Simulation summary

compound; space group; system; expt.; functional; remark; result
Au2BaSi2; No. 139; -; -; vdW-DF-cx; without LO-TO splitting; top zone-centre optical mode 319 1/cm
Pt2S5SeZr; No. 156; constrained to the TiPt2S5Se lattice; -; HISS; -; calculated minimum direct band gap 2.050 eV
GeSi2; No. 119; -; -; SCAN; -; calculated minimum direct band gap 0.830 eV
C3GeSi5Sn; No. 8; -; -; SevenNet-l3i5 (machine-learned potential); -; bulk modulus 96 GPa
BaMgO6SrW; No. 216; external pressure of 2.5 GPa; -; HSE; -; calculated minimum direct band gap 4.450 eV
Be3MgS2Te2; No. 38; -; -; GGA-PBEsol; doubtful; static relative permittivity 9
BGaP4Sb2; No. 6; -; -; evGW0@r2SCAN; -; calculated minimum direct band gap 1.600 eV
HfSe2; Pbca; -; HfSe2 (P-3m1): band gap 1.13 eV (n-type); DD-r2SCANH; -; calculated bandgap energy 1.6 eV